A neutral Ni vacancy (site 2 of 3) in ZrNi5Al4 in P4/mmm (40-atom cell, from the pure elements) was studied in DFT (LDA) (remark: doubtful: it includes the strain energy of another functional's geometry), where its formation enthalpy equals 1.8 eV. A neutral S vacancy in LiLuS2 in R-3m (28-atom cell, from the pure elements) was studied in MACE-MPA-0 (machine-learned potential), where its formation enthalpy equals 4.3 eV.